{"formula": "monoclinic As2Se3", "case": "Ar(i) defect", "xc": "r2SCAN+rVV10", "remark": "the guest may have taken a host atom's site", "Bader charge on Ar for defect charge state q = +2 [e]": -0.04}
{"formula": "the reaction RhCl(PF3)2* + Al(CH3)2* → Al(CH3)2Cl* + Rh(PF3)2* on Rh(100)", "xc": "rev-vdW-DF2", "remark": "this method missed its lab check; a bond is so stretched that an adsorbate may be little more than its pieces", "ΔE‡ from the separately adsorbed reactants [eV]": 0.25}
{"formula": "excess Rh atom in non-crystalline Ga2O3", "case": "lowest-energy site per supercell, averaged over supercells", "xc": "DD-PBE0 on r2SCAN geometries", "remark": "not checked against measurements; a learned potential made the glass; charge or spin leaves the guest in some cells; an electronic state is unsure; this method may prefer other sites", "ε(+/0) − Ev [eV]": 4.16, "ε(0/-) − Ev [eV]": 4.63}
{"formula": "4H-SiC", "sg": "P63mc", "case": "vacancy of Si next to interstitial H, on the hexagonal site of Si, net spin 2 μB at charge -1 and 1 μB at charge -2, in a metastable form at charge -2", "xc": "HSE06", "remark": "the spin is unsure", "mass-weighted atomic displacement between the relaxed -1 and -2 charge states [amu^½ Å]": 0.84, "max. atomic displacement, -1/-2 [Å]": 0.06}
{"formula": "diamond (C)", "case": "Ni(C) defect, charge state -1, 3 unpaired electrons", "xc": "r2SCAN + T-matrix", "remark": "not checked against measurements; leaves out scattering by the defect's spin or reorientation", "lowest resonance frequency in phonon scattering from the phase shifts, including broad resonances [THz]": 8.1}
{"formula": "dissociation of adsorbed Si3H8 into adsorbed SiH3SiH2 and SiH3 on Si-terminated NiSi2(111) with 8.7 preadsorbed Cl atoms per nm²", "case": "slab cell with a surface area of 1.15 nm²", "xc": "optB88-vdW//rev-vdW-DF2", "remark": "not checked against measurements; the surface itself rearranges; the layer rearranges into a higher form than its reference, and a lower one may exist; an adsorbed state may be short-lived", "ΔE_rxn (species adsorbed separately) [eV]": 1.43}
{"formula": "substitutional fluorine impurity (F_O) in amorphous InGaZnO4 prepared by melt quenching at 270 K/ps", "case": "EF − E_CBM = 0, vs. ½F2 and ½O2", "xc": "HSE06 (relaxed in HSE06)", "remark": "a learned potential made the glass; not checked against measurements; some of its traps are shallow in r2SCAN, and may ionise in a larger cell", "formation energy standard deviation among defect sites, charge -1 [eV]": 0.49}
{"formula": "Al,V co-doped antipolar orthorhombic Pbca HfO2 with 6.25% Al and 6.25% V on the cation sites", "case": "stress-free, Hf28Al2V2O64 SQS supercell, one configuration", "xc": "HSE06 on r2SCAN+rVV10 geometries", "remark": "not checked against measurements", "ΔE vs. Pca2_1 [meV per formula unit]": 36.1}
{"formula": "interstitial B at the coincidence interface of C54 TiSi2(001) with Si-terminated 3C-SiC(111)", "case": "1 solute atom/0.59 nm², supercell matching 3:7 surface cells, rotation θ = 10.7°, ε(SiC) = 1.6%, 1%, with a < b < c", "xc": "RPBE", "remark": "the same calculation in r2SCAN missed its lab check; an idealized interface, with no sites tried inside the SiC; may depend strongly on the coverage; a lower, rearranged form isn't counted", "change in ideal work of separation per segregant atom, Rice-Wang thermodynamic model, segregant on the TiSi2 fracture surface (negative if embrittling) [eV]": -0.57}
{"formula": "interstitial H near the interface of amorphous Al2O3 on monolayer MoS2", "case": "0.1 Å into the monolayer MoS2 from interface 2, bonded to 1 O at charge +1, bonded to 1 Al at charge -1, Fermi level at the VBM of monolayer MoS2, against H2 molecules", "xc": "r2SCAN+rVV10", "remark": "one site in one model; includes a wider rearrangement of the stack; not converged with the cell's size; not checked against measurements", "formation energy of the defect with charge q = 0 [eV]": 1.61}
{"formula": "Ca and Nb co-doped wurtzite GaN (25% and 12.5% of cation sites, respectively)", "case": "zero stress, one Ga30Ca12Nb6N48 special quasirandom structure (SQS), single-domain", "xc": "r2SCAN", "remark": "not checked against measurements", "stress-form piezoelectric constant (e31) [C/m2]": -0.70, "stress-form piezoelectric constant (e15) [C/m2]": -0.35, "thin-film piezoelectric stress constant e31,f (clamped) [C/m2]": -0.66}
{"formula": "m-HfO2", "case": "S(O)–H(i) complex, on O bonded to 3 Hf at 2.08 Å on average, magnetization 0 μB per cell at charge +1 and 1 μB per cell at charge 0", "xc": "HISS", "remark": "one charge is never the lowest (negative U); such values missed their lab check", "vertical absorption energy for exciting an electron from the defect at charge 0 to the conduction band [eV]": 1.54}
{"formula": "Aurivillius-phase SrBi2Ta2O9", "sg": "Cmc21", "case": "interstitial N, with the pure elements as reservoirs", "xc": "HSE06", "remark": "a lower state may be missing; not checked against measurements", "formation energy ΔEf with the Fermi level at the center of the bandgap [eV]": 2.46, "defect charge state q (EF at midgap) [e]": 3, "E_form at the VBM (q = +3) [eV]": -3.18, "E_form at the VBM (q = 0) [eV]": 3.51, "E_form at the VBM (q = -1) [eV]": 5.75, "E_form at the VBM (q = -3) [eV]": 12.48}
{"formula": "aqueous conversion of [Ce(C2H6O7P2)(H2O)7]²⁺ (tricapped trigonal prismatic, singlet, ligand bound by 2 phosphoryl O, protonated at alcohol O and phosphoryl O ×2) to [Ce(C2H6O7P2)(H2O)6]²⁺ (square antiprismatic, singlet, ligand bound by 2 phosphoryl O, protonated at alcohol O and phosphoryl O ×2)", "case": "balanced by liquid water; ligand, in any protonation state: 1-hydroxyethane-1,1-diphosphonate", "xc": "LC-ωPBE-D3(BJ)/SMD//B3LYP-D4 with no outer waters", "remark": "not checked against measurements", "Gibbs energy change under standard-state conditions at 25 °C [kJ mol⁻¹]": -19.3}
{"formula": "gaseous SiF2(SH)", "case": "name: difluoro(sulfanyl)silicon", "xc": "binary-encounter-Bethe (BEB) theory on G0W0 levels//ωB97X-D3(BJ)", "remark": "not checked against measurements", "incident electron energy at maximum ionization cross section [eV]": 82}
{"formula": "tetragonal SrTiO3", "case": "H(i) defect, charge +1, C1 but nearly C2v symmetry, local vibrational mode: the highest of 2, mainly a stretch of O-H", "xc": "r2SCAN", "remark": "the perfect host has unstable modes in r2SCAN", "harmonic vibrational frequency [cm⁻¹]": 3611, "ω_harm (defect H → D) [cm⁻¹]": 2626, "¹⁸O-labelled mode wavenumber in the harmonic approximation (label replacing one ¹⁶O at 0.97 Å from the H of the defect) [cm⁻¹]": 3600}
{"formula": "amorphous Ga-Zn oxide (Ga:Zn = 1:1)", "case": "O atom (bonded to 2 Ga and 1 Zn at 1.83 to 1.91 Å), defect-free, quenched sample 7", "xc": "r2SCAN with semicore states", "remark": "such values missed their lab check; a learned potential made the glass", "¹⁷O C_Q [MHz]": 5.91}
{"formula": "a free-standing (011) film of 12 cation layers cut from non-polar orthorhombic (Pbcn) ZrO2", "case": "indexed on a 5.0 × 5.6 × 5.2 Å cell, bare", "xc": "one-shot HSE06 on r2SCAN+rVV10 orbitals and geometries", "remark": "not checked against measurements; the Pbcn crystal isn't quite a minimum; it may have no barrier to the lower form; only metastable; the k-mesh can miss a band edge", "electron affinity measured from the bulk EC to the mean of the two surface vacuum levels [eV]": 1.31}
{"formula": "hydroxylated α-cristobalite SiO2(101) (single silanols, 4.9 OH/nm²)", "case": "band of the Zr-O stretch of OH bonded to Zr (mixed with the motion of the slab's own bonds; one mode per cell) at the reacting site after the step Zr-O-H* + HfCl4 → Zr-O-HfCl3* + HCl (earlier: ZrCl4 binds at O-H and loses Cl as HCl, then H2O replaces the grafted group's Cl with OH, releasing HCl (three times)), 1.6 nm² per periodic cell", "xc": "r2SCAN+rVV10", "remark": "not checked against measurements; the product may have lower forms; less sure, as it couples to atoms that were held", "integrated IR absorption intensity per cell, polarised along the surface normal [km/mol]": 0.4}
{"formula": "product complex of the gas-phase ligand exchange Ni(CH2CHCH2)Cp + SiCl4 → NiCpCl + SiCl3CH2CHCH2", "case": "spin-zero state", "xc": "ωB97X-D3(BJ)", "r(Ni–C) of the scissile bond [Å]": 2.02, "MBO of the Ni–C bond that breaks in the reaction": 1.20, "r(Si–Cl) of the scissile bond [Å]": 4.09, "MBO of the Si–Cl bond that breaks in the reaction": 0.00, "d(Ni–Cl) for the bond formed by the reaction [Å]": 2.17, "nickel-chlorine bond order from Mayer analysis for the bond that the reaction forms": 0.86}
{"formula": "elementary step CHOH* → COH* + H* on the Al/Cu-terminated η2-CuAl(001) surface, with cell axes ordered b < c < a", "xc": "optB88-vdW//rev-vdW-DF2", "remark": "not checked against measurements", "ΔE_rxn (species adsorbed separately) [eV]": 0.93}
{"formula": "Sr adatom on a free-standing 1T-HfS2 monolayer containing a single top-layer S vacancy", "case": "adsorbed from above, 47-atom sheet supercell", "xc": "r2SCAN+rVV10", "remark": "the spin state depends on the k-mesh", "highest occupied level relative to vacuum on the atom side [eV]": -4.03, "E_LUMO − E_vac (atom side) [eV]": -3.93}
{"formula": "TiSi2", "sg": "Cmcm", "case": "diffusion of interstitial Be, lattice constants a < c < b", "xc": "optB86b-vdW on r2SCAN geometries", "remark": "not checked against measurements", "Em along [001] [eV]": 2.29, "Em in the (010) plane [eV]": 2.36, "barrier to long-range 3D migration [eV]": 2.53, "dissolution energy of Be at the rate-limiting saddle point (reference: bulk beryllium) [eV]": 3.93}
{"formula": "bare Ir(111) surface", "case": "band of the bend of CH bonded to two C and Ir (mixed with the C-C stretch of CH bonded to two C and Ir; the highest in wavenumber of 5 such; 2 modes per cell) at the reacting site before the step C5H5* + H* → CpH (earlier: CpH dissociates at a bond to H), 1.0 nm² per periodic cell", "xc": "r2SCAN+rVV10", "remark": "such values missed their lab check in r2SCAN+rVV10", "ω_harm (lowest mode of the band) [cm⁻¹]": 1362, "maximum harmonic wavenumber among the band's modes [cm⁻¹]": 1397}
{"formula": "C on Ga's site near the interface of Al2O3 on GaN(0001)", "case": "3.3 Å into the GaN from interface 1, the Ga face, (0001), of GaN against Al2O3", "xc": "HSE06", "remark": "one site in one model; a metastable level; includes a wider rearrangement of the stack; involves a charge at which the stack's own anions bond to each other; an unsure charge correction; this method missed its lab check", "Fermi level position above the GaN VBM where the stable charge state changes between +3 and +2 [eV]": 2.50}
{"formula": "amorphous oxide of Ga and Zn in the atomic ratio 1:5", "case": "Zn atom (bonded to 4 O; 2.82 Å from the defect) at an O vacancy (charge 0; the missing O was bonded to 1 Ga and 3 Zn; nearest metals Ga at 1.5 Å, Zn at 1.6 Å, Zn at 2.7 Å, Zn at 2.8 Å and Zn at 3.1 Å)", "xc": "r2SCAN", "remark": "such values missed their lab check; a learned potential made the glass", "C_Q(⁶⁷Zn) [MHz]": -27.5, "η (EFG)": 0.75}
{"formula": "[Te(H3SiO4)(OH)3] (solvent: water)", "case": "seesaw, singlet, ligand bound by 1 O, protonated at O ×3; ligand, in any protonation state: silicate", "xc": "ωB97M-V/SMD//B3LYP-D4 with no outer waters", "Te charge in Knizia's intrinsic atomic orbital scheme [e]": 2.12, "net charge on the H3SiO4 ligand from IAO population analysis [e]": -0.63, "average intrinsic atomic orbital (IAO) charge per OH ligand [e]": -0.50, "partial charge on the most positive H atom from intrinsic atomic orbital analysis [e]": 0.428}
{"formula": "β-Ga2O3", "sg": "C2/m", "case": "C on O's site next to interstitial H, on the O site with 3 Ga neighbours at a mean 1.91 Å, net spin 1 μB at charge 0 and 0 μB at charge -1", "xc": "HISS", "remark": "one charge is never the lowest (negative U)", "mass-weighted atomic displacement between the relaxed 0 and -1 charge states [amu^½ Å]": 2.40, "max. atomic displacement, 0/-1 [Å]": 0.15}
{"formula": "amorphous oxide of Ga and Zn in the atomic ratio 2:1", "case": "Ga atom (bonded to 4 O; 3.85 Å from the defect) at an O vacancy holding one H (charge -1; as H on metal; the missing O was bonded to 2 Ga and 1 Zn; nearest metals Ga at 1.8 Å, Ga at 1.9 Å, Ga at 3.1 Å, Ga at 3.1 Å and Zn at 3.3 Å)", "xc": "r2SCAN", "remark": "such values missed their lab check; a learned potential made the glass; metals trap two of the electrons", "gallium-71 quadrupolar coupling C_Q [MHz]": -22.5, "η (EFG)": 0.67}
{"formula": "amorphous oxide with a metal composition of In:Ga:Zn = 3:1:1", "case": "Zn atom (neighbours O at 1.94, 1.95 and 1.99 Å; H at 1.70 Å; nearest metal In at 3.04 Å; 1.7 Å from the defect) at an O vacancy holding one H (charge -1; as H on metal; the missing O was bonded to 2 In and 2 Zn; nearest metals Zn at 1.8 Å, Zn at 1.9 Å, In at 2.1 Å, In at 2.6 Å and Zn at 3.7 Å)", "xc": "HSE06 on r2SCAN geometries", "remark": "such values missed their lab check; a learned potential made the glass; it may ionize in a larger cell; metals trap two of the electrons, and in HSE06 such forms are almost never as stable as charge +1", "C_Q(⁶⁷Zn) [MHz]": 6.0, "η (EFG)": 0.66}
{"formula": "Ni3Si", "sg": "Pm-3m", "case": "interstitial In", "xc": "optB86b-vdW on r2SCAN geometries", "remark": "not checked against measurements; a lower, disordered structure isn't counted; it pushes an atom of Ni off its site", "E_sol(In) vs. bulk In [eV]": 4.72}
{"formula": "Al(CH3)3 adsorbed on Mo(321) precovered with 3.0 (CH3)3CN per nm²", "case": "1.67 nm² cell", "xc": "RPBE//rev-vdW-DF2", "remark": "the same calculation in rev-vdW-DF2 missed its lab check on clean surfaces; it may split as it lands; an adsorbed state may be short-lived; the layer has a lower arrangement that the search missed; the search may have missed a lower arrangement of the layer; the clean surface's cell may differ in width", "shift in adsorption energy vs. the clean surface (positive if weaker) [eV]": 1.85}